Compound, Symmetry, Theory, Atomic volume [Å^3/atom]
Co4SiP3, "Pm, monoclinic", r²SCAN, 11.3
BaSrHgSn, "P4/nmm, tetragonal", r²SCANh, 35.1